Q: What does PBEsol ΔSCF on r2SCAN+rVV10 geometries give for a Ti atom (in C7H13N2Ti; bonded to 2 N and 5 C, and to N of the surface) of the adsorbed product of the step N-Ti(C5H5)(NMe2)2* + NH3 → N-Ti(C5H5)(NH2)(NMe2)* + HNMe2 (earlier: TiCp(NMe2)3 binds at N-H and loses NMe2 as HNMe2) on TiN(111) with a full NH adlayer extending the nitrogen sublattice (surface concentration Γ = 1.08 nm⁻²) (remark: not checked against measurements; an idealized termination; the product may have lower forms; less sure for a transition metal in a compound)?
A: The core-level Ti 2p3/2 binding-energy shift (relative to Ti bonded to 3 N and 5 C in gaseous TiCp(NMe2)3, after adding the adsorbate-free surface's work function) is -2.33 eV.